formula; method; valence offset (film less substrate) [eV]; conduction offset (film less substrate) [eV]
P4/nmm SnO(001)/P-3m1 MgBr2(0001) heterojunction; r2SCAN+rVV10 with HSE06 band edges; 3.68; -1.54
P42/mnm MgH2(110)/P63/mmc WSe2(0001) heterojunction; r2SCAN+rVV10 with HSE06 band edges; -2.18; 1.29
P42/nmc ZrO2(100) on P4/nmm SnO(001); r2SCAN+rVV10 with HSE06 band edges; -2.92; 2.53
F-43m BAs(110)/P63mc CdSe(11-20) heterojunction; r2SCAN+rVV10 with HSE06 band edges; 0.191; 0.488